Calculated properties

compound  symmetry  case  method  remark  result
SrBiAs  Cmcm, #63  -  hybrid DFT (HSE06)  doubtful  electronic density of states near the Fermi level (within about 0.2 eV) 0.295 states/eV per atom
AgCrTe2 (11-20)  R-3m, #166  d_slab = 3.9 Å  DFT (r2SCAN)  doubtful  electronic density of states near the Fermi level (within about 0.2 eV) 0.328 states/eV per atom
ScAlGe (010)  Cmcm, #63  d_slab = 9.8 Å  DFT (PBEsol)  -  electronic density of states near the Fermi level (within about 0.2 eV) 0.379 states/eV per atom
CsPdTe  C2/m, #12  -  hybrid DFT (HSE06)  -  electronic density of states near the Fermi level (within about 0.2 eV) 0.217 states/eV per atom
RhPt  -  thin film exposing the (10-11) face, approximately 9 Å thick, {533} in cubic notation  DFT (LDA)  -  electronic density of states near the Fermi level (within about 0.2 eV) 1.786 states/eV per atom
Ti5C4O  Immm, #71  -  DFT (PBEsol)  -  electronic density of states near the Fermi level (within about 0.2 eV) 0.265 states/eV per atom
Ir3Co  P-6m2, #187  -  PBEsol+SOC  -  electronic density of states near the Fermi level (within about 0.2 eV) 1.142 states/eV per atom; largest single-site spin moment (m_max) 1.615 μB; maximum absolute local orbital moment 0.046 μB
Fe3Co2Pd  P4/mmm  (110) surface, 3.8 Å film  DFT (r2SCAN)  -  electronic density of states near the Fermi level (within about 0.2 eV) 0.495 states/eV per atom; near-EF spin polarization -48.57 %; largest single-site spin moment (m_max) 3.251 μB